Computed values

| formula | space group | theory | remark | top optical phonon [cm-1] |
|---|---|---|---|---|
| PbHgTi4C2 | P-6m2, No. 187 | PBEsol | without LO-TO splitting | 630 |
| Bi2Sb2SeTe5 | C2/m, No. 12 | PET-MAD-S 1.6+D3(BJ) (machine-learned potential) | without LO-TO splitting | 168 |
| W3S4Se2 | Cm, No. 8 | PET-OMAD-S+D3(BJ) (machine-learned potential) | without LO-TO splitting | 426 |
| LiAsSe2 | C2/m, No. 12 | PET-MAD-S 1.6 (machine-learned potential) | without LO-TO splitting | 281 |
| Ga2TeSe | P-3m1 | PET-OMAD-S+D3(BJ) (machine-learned potential) | without LO-TO splitting | 294 |
| Al3CuIr | P3m1, No. 156 | PBE | without LO-TO splitting | 367 |
| Y2SSe2 | P-6m2, No. 187 | PBE | without LO-TO splitting | 364 |
| Ni2Co4Rh | R3m, No. 160 | SevenNet-l3i5 (machine-learned potential) | without LO-TO splitting | 350 |
| ZrSiC2 | Pmc2_1, No. 26 | PET-MAD-S 1.6 (machine-learned potential) | without LO-TO splitting | 833 |
| Ru2Ni | P-3m1 | MACE-MPA-0 (machine-learned potential) | without LO-TO splitting | 207 |
| Ti3CoPd2Ge3 | Amm2 | PBE | without LO-TO splitting | 275 |
| CdZn3Cl8 | R-3m, No. 166 | LDA | without LO-TO splitting | 273 |